r2SCAN meta-GGA gives Ba2AgGa2 [C2/m] an average QTAIM atomic volume of Ba of 31.4 Å³, an average QTAIM atomic volume of Ag of 30.0 Å³ and an average QTAIM atomic volume of Ga of 33.0 Å³.

r2SCAN meta-GGA predicts that MgNi4Au [F-43m] has a nickel 3d occupation number per atom of 8.9, a DOS-weighted average of E − EF over occupied Ni 3d states of -1.78 eV, a gold 5d occupation number per atom of 9.7 and a DOS-weighted average of E − EF over occupied Au 5d states of -4.89 eV.

r2SCAN meta-GGA predicts that BaZn9Al4 [I4/mcm] has a CIE L* of 87, an a* (CIELAB colour) of 1, a b* of -2 and a C*ab of 3.

r2SCAN+rVV10 shifted to the HSE06 gap predicts that C16H6S6 [C2/c] has a static refractive index n(0) of 2.30, an ε∞ of 5.28, a n(589 nm) of 2.84, a birefringence Δn at long wavelengths of 1.013, a refractive-index anisotropy at 589 nm of 2.086 and a direct absorption edge (α = 1 μm⁻¹) of 2.31 eV.

r2SCAN meta-GGA predicts that SrMg2ZnSn [I4mm] has a density of states at the Fermi energy including spin-orbit interaction of 0.34 per eV per atom.

r2SCAN meta-GGA gives Nb2Cu [P4/nmm] a bandwidth of hyperbolic dispersion of 0.00 eV and a mean interband ε″ (800–2500 nm) of 41.

r2SCAN meta-GGA gives NbVC2 [R-3m] a bare conduction-electron plasma energy Ep of 4.79 eV, a solar absorptance αs (opaque) of 42 %, a fraction of daylight transmitted by a 10-nm-thick film of 28 % and a mean interband ε″ (800–2500 nm) of 39.

r2SCAN+rVV10 gives C4H12I3O2S2Tl [C2/c] a shortest H–C bond length of 1.09 Å, a shortest O–S bond length of 1.53 Å, a shortest Tl–O bond length of 2.43 Å and a shortest Tl–I bond length of 2.75 Å.

r2SCAN meta-GGA gives ordered Zr0.5Ti0.5Si [P21/m] a resistivity–mean free path product along the worst axis of 34.0 ×10⁻¹⁶ Ω m².

r2SCAN+U+rVV10 gives Co2PdBr6 [C2/c] a ΔHf of -0.49 eV atom⁻¹.

HSE06 hybrid DFT predicts that CsLiVCl6 [P312] has a maximum magnitude of the atomic-sphere moment μ(V) of 0.96 μB.

r2SCAN meta-GGA predicts that CaIrZnSn [C2/m] has a bandwidth of hyperbolic dispersion of 0.00 eV and a mean interband ε″ (800–2500 nm) of 28.